We ran r2SCAN meta-GGA on Cd6SeTe5 (P3m1) and found that its lowest optical phonon frequency at Γ (imaginary shown as negative) is 18.72 cm^-1, its directionally averaged lattice thermal conductivity κL at 300 K is 4.000 W/(m·K), its 300 K lattice thermal conductivity (LTC) transverse to the c axis is 4.134 W/(m·K) and its isotopically pure lattice thermal conductivity κ_pure at 300 K, averaged over x, y and z is 4.048 W/(m·K). When BiInS3 (Cmc21) is calculated with rVV10, the lowest optical phonon frequency at Γ (imaginary shown as negative) is 24.96 cm^-1. When Sr2CaSe3 (No. 164) is calculated with DFT (PBEsol), the lowest optical phonon frequency at Γ (imaginary shown as negative) is 80.28 cm^-1, the orientationally averaged electronic relative permittivity εr,∞ is 5.566, the average linear thermal expansion coefficient at 300 K is 14.42 ppm/K, the α⊥c(300 K) is 14.50 ppm/K, the CTE ∥ c at 300 K is 14.28 ppm/K and the Gruneisen gamma at 300 K is 1.449. When ordered Hf0.5Ti0.5Pd2Al (No. 187) is calculated with DFT (PBEsol), the lowest optical phonon frequency at Γ (imaginary shown as negative) is 75.19 cm^-1, the phonon-limited basal-plane resistivity at 300 K is 24.48 micro-ohm cm, the phonon-limited electrical resistivity ρc at 300 K is 42.64 micro-ohm cm, the electron-phonon interaction constant lambda is 0.447 and the mean free path le of conduction electrons at 300 K is 4.673 nm. When Sc2AlN3 (No. 15) is calculated with r2SCAN meta-GGA, the lowest optical phonon frequency at Γ (imaginary shown as negative) is 20.38 cm^-1. When CuAl2-type AgIn2 is calculated with r2SCAN meta-GGA, the lowest optical phonon frequency at Γ (imaginary shown as negative) is 45.74 cm^-1. We ran PET-OMat-S (machine-learned potential) on Hf4IrAu (No. 123) (uniaxial strain ∥ [001]: +1%) and found that its lowest optical phonon frequency at Γ (imaginary shown as negative) is 61.04 cm^-1. When CdHgZn2Se4 (R3m) is calculated with DFT (PBEsol), the lowest optical phonon frequency at Γ (imaginary shown as negative) is 23.17 cm^-1.